DFT results

DFT (PBEsol) predicts that a S substitutional on Se (SSe) in pyrite-type zinc diselenide (1-in-16 replacement) has a lattice constant a of 6.217 Å, a mean distance from the doped site to its 4 nearest neighbours of 2.478 Å and a change in volume per atom of -0.971 %. DFT (PBE) gives the (11-20) face of Hg5SSe2Te2 (R3m) (8.8 Å thick) an ionization energy of 5.06 eV.